## cubic RuAg₂ (space group Fm-3m)
DFT (PBEsol) results
net magnetic moment μ: 0.62 μB/atom

## tetragonal ZnPb₃ (space group I4/mmm)
MACE-MPA-0 (machine-learned potential) results
energy per atom referenced to the Fm-3m structure: -15.68 meV/atom

## rhombohedral WHfCAl (space group R3m)
r2SCAN meta-GGA results
computed band gap: 0.00 eV

## tetragonal Sr₂ZrTiO₆ (space group I4/m), +1.5% biaxial strain in the (110) plane
DFT (PBEsol) results
remark: doubtful: the result may have an error that comes from the set-up or the analysis
electron effective mass: 0.79 m_0